Computed values

Task: estimate the r²SCAN result for TiCr5 (No. 65).
Answer: real part of the relative permittivity at 633 nm 5.9 and imaginary relative permittivity (2nk) at 633 nm 27

Q: What does r²SCAN give for MgNiPdAl (No. 216)?
A: The real part of the relative permittivity at 633 nm is -4.6 and the imaginary relative permittivity (2nk) at 633 nm is 8.1.

Q: What does r2SCAN+rVV10 give for CaHfSb (No. 129)?
A: The real part of the relative permittivity at 633 nm is 1.2 and the imaginary relative permittivity (2nk) at 633 nm is 12.

Q: What does r²SCAN give for MgIrSn (No. 62)?
A: The real part of the relative permittivity at 633 nm is 0.57 and the imaginary relative permittivity (2nk) at 633 nm is 15.

Q: What does r²SCAN give for Ti3Ni2Ru (No. 123)?
A: The real part of the relative permittivity at 633 nm is 5.5 and the imaginary relative permittivity (2nk) at 633 nm is 15.

Task: estimate the r²SCAN result for LaIr12B6 (R-3m).
Answer: real part of the relative permittivity at 633 nm 3.4 and imaginary relative permittivity (2nk) at 633 nm 30

Q: What does r²SCAN give for Ni2PtSe4 (Fd-3m)?
A: The real part of the relative permittivity at 633 nm is -6.5 and the imaginary relative permittivity (2nk) at 633 nm is 19.

Q: What does r²SCAN give for V3Cr2Mn (No. 123)?
A: The real part of the relative permittivity at 633 nm is 14 and the imaginary relative permittivity (2nk) at 633 nm is 22.

Q: What does r²SCAN give for Ca2Ir5InSi2 (P4/mbm)?
A: The real part of the relative permittivity at 633 nm is -1.9 and the imaginary relative permittivity (2nk) at 633 nm is 18.

Task: estimate the r²SCAN result for RuIr5B4 (C2/m).
Answer: real part of the relative permittivity at 633 nm -3.2 and imaginary relative permittivity (2nk) at 633 nm 15

Q: What does r²SCAN give for SrLa2Au2 (P4/mbm)?
A: The real part of the relative permittivity at 633 nm is -9.2 and the imaginary relative permittivity (2nk) at 633 nm is 14.

Task: estimate the r²SCAN result for NiRu5Ga6 (No. 71).
Answer: real part of the relative permittivity at 633 nm 3.5 and imaginary relative permittivity (2nk) at 633 nm 13

Task: estimate the r²SCAN result for Y2Pd9Ag (No. 123).
Answer: real part of the relative permittivity at 633 nm 4.9 and imaginary relative permittivity (2nk) at 633 nm 16

Task: estimate the r²SCAN result for SrPd5Ag7 (No. 44).
Answer: real part of the relative permittivity at 633 nm -5.7 and imaginary relative permittivity (2nk) at 633 nm 13

Q: What does r²SCAN give for Y2Pt2In (No. 127)?
A: The real part of the relative permittivity at 633 nm is -0.58 and the imaginary relative permittivity (2nk) at 633 nm is 17.

Q: What does r²SCAN give for LaNi2Al2 (No. 70)?
A: The real part of the relative permittivity at 633 nm is -3.3 and the imaginary relative permittivity (2nk) at 633 nm is 14.

Q: What does r²SCAN give for Nb5Mo3 (No. 123)?
A: The real part of the relative permittivity at 633 nm is -3.3 and the imaginary relative permittivity (2nk) at 633 nm is 27.

Task: estimate the r²SCAN result for CaAu3Al7 (R-3c).
Answer: real part of the relative permittivity at 633 nm 4.2 and imaginary relative permittivity (2nk) at 633 nm 29

Q: What does r²SCAN give for Ba2PdCu3Sb4 (No. 115)?
A: The real part of the relative permittivity at 633 nm is 2.0 and the imaginary relative permittivity (2nk) at 633 nm is 6.4.

Q: What does r²SCAN give for HfRh2 (No. 62)?
A: The real part of the relative permittivity at 633 nm is 2.6 and the imaginary relative permittivity (2nk) at 633 nm is 23.

Q: What does r²SCAN give for V2FePd (No. 123)?
A: The real part of the relative permittivity at 633 nm is -4.9 and the imaginary relative permittivity (2nk) at 633 nm is 29.

Q: What does r²SCAN give for Sc3AgGa5 (No. 189)?
A: The real part of the relative permittivity at 633 nm is 5.3 and the imaginary relative permittivity (2nk) at 633 nm is 29.

Q: What does r²SCAN give for Y3Pt7Si4 (No. 12)?
A: The real part of the relative permittivity at 633 nm is 4.8 and the imaginary relative permittivity (2nk) at 633 nm is 15.

Q: What does r²SCAN give for ordered Ta0.5Nb0.5C (No. 160)?
A: The real part of the relative permittivity at 633 nm is 9.6 and the imaginary relative permittivity (2nk) at 633 nm is 33.

Task: estimate the r²SCAN result for Sr2Y2Sn2S (No. 139).
Answer: real part of the relative permittivity at 633 nm 4.6 and imaginary relative permittivity (2nk) at 633 nm 14

Task: estimate the r²SCAN result for Ca2Pt9Al16 (No. 71).
Answer: real part of the relative permittivity at 633 nm -7.4 and imaginary relative permittivity (2nk) at 633 nm 13

Q: What does r²SCAN give for Ti5Ta5P6 (Amm2)?
A: The real part of the relative permittivity at 633 nm is 0.58 and the imaginary relative permittivity (2nk) at 633 nm is 27.

Q: What does r²SCAN give for Ca2RuPdN (No. 123)?
A: The real part of the relative permittivity at 633 nm is -9.8 and the imaginary relative permittivity (2nk) at 633 nm is 8.1.

Q: What does r²SCAN give for SrScHfPt2 (No. 119)?
A: The real part of the relative permittivity at 633 nm is 3.2 and the imaginary relative permittivity (2nk) at 633 nm is 13.

Q: What does r²SCAN give for Y4Pd3Si (No. 25)?
A: The real part of the relative permittivity at 633 nm is -2.8 and the imaginary relative permittivity (2nk) at 633 nm is 15.

Task: estimate the r²SCAN result for ScZn2Ga3 (No. 65).
Answer: real part of the relative permittivity at 633 nm -10 and imaginary relative permittivity (2nk) at 633 nm 42

Task: estimate the r²SCAN result for DyPt2Ge2 (No. 129).
Answer: real part of the relative permittivity at 633 nm -4.4 and imaginary relative permittivity (2nk) at 633 nm 14